Simulation summary

Formula & Theory & Remark & Result \\
\hline
Cmcm TlI(010) on I-42d CuInSe2(101) & r²SCAN+rVV10 & - & interface separation energy 0.300 J/m²; d$_{min}$ (film–substrate) 2.66 angstrom; interface dipole potential -0.891 eV \\
cubic Yb (111) on a hexagonal close-packed Os (0001) substrate & r²SCAN+rVV10 & - & interface separation energy 3.61 J/m²; d$_{min}$ (film–substrate) 2.71 angstrom; work function difference (Yb minus Os) -2.41 eV \\
β-Ta$_{2}$N (10-10) on a MgCu2-type YNi$_{2}$ (100) substrate & r²SCAN+rVV10 & - & interface separation energy 4.23 J/m²; d$_{min}$ (film–substrate) 2.45 angstrom; work function difference (Ta$_{2}$N minus YNi$_{2}$) 0.217 eV \\
face-centered cubic Au (110) on a cubic pyrochlore Ca$_{2}$Ta$_{2}$O$_{7}$ (110) substrate & r²SCAN+rVV10 & this method failed a lab check: work of separation & interface separation energy 0.599 J/m² \\